Computed values

r2SCAN meta-GGA predicts that titanium on the aluminum site with added hydrogen near the interface of a-Al2O3 on a-InGaZnO4 (distance from interface 1 into the amorphous Al2O3: 1.3 Å) (remark: one site in one model; the passivant doesn't stay bonded at the defect; its depth differs with its charge; not checked against measurements) has a binding energy with respect to atomic H (positive = exothermic binding) at E_F = E_V of amorphous InGaZnO4 of 4.42 eV, a H binding energy with E_F at midgap of a-InGaZnO4 (free-atom reference, positive = bound) of 3.66 eV and an E_b(H) at E_F = E_C of a-InGaZnO4 (vs. free H atom, E_b > 0 means bound) of 2.91 eV.

HISS predicts that an N dangling bond (backed by two Si and one Ga) with added H near the interface of Si3N4 on the polar faces of GaN (1.3 Å into the amorphous Si3N4 from interface 1, the Ga face, (0001), of GaN against Si3N4) (remark: one site in one model; the carrier is trapped on other atoms nearby; a lower structure may be missing; a form with H as a separate proton is probably lower; not checked against measurements) has an energy released on binding a free H atom, with the defect in charge state 0 both before and after of 4.58 eV.

r2SCAN meta-GGA predicts that Si on Ga's site with added H near the interface of amorphous SiO2 on β-Ga2O3(-201) (2.5 Å from interface 1 on the β-Ga2O3 side) (remark: one site in one model; its depth differs with its charge; not checked against measurements) has a binding energy (positive if bound) relative to a free H atom (Fermi level at the VBM of β-Ga2O3) of 4.75 eV, a binding energy (positive if bound) relative to a free H atom (Fermi level at mid-gap of β-Ga2O3) of 3.24 eV and a binding energy (positive if bound) relative to a free H atom (Fermi level at the CBM of β-Ga2O3) of 1.73 eV.

r2SCAN meta-GGA gives an N vacancy with added H near the interface of Al2O3 on GaN(0001) (1.5 Å into the GaN from interface 1, the Ga face, (0001), of GaN against Al2O3) (remark: one site in one model; the defect moves or rebonds away from this site; includes a wider rearrangement of the stack; the passivant doesn't stay bonded at the defect; its depth differs with its charge; not checked against measurements) an energy released on binding a free H atom, with the defect in charge state +3 both before and after of 0.96 eV, an energy released on binding a free H atom, with the defect in charge state +2 both before and after of 2.87 eV, a H binding energy E_b (free-atom reference, E_F at the GaN VBM, positive = bound) of 2.80 eV and an E_b vs. free H atom (E_F = E_v + E_g/2 in GaN, > 0 if bound) of 2.09 eV.